Simulation summary

Q: What does ωB97M-V//ωB97X-D3(BJ) give for the gas-phase dissociation Si(tBu)Cl2⁻ → SiCl2 + tBu⁻ (remark: not checked against measurements)?
A: The dissociation energy D_0 is 4.04 eV.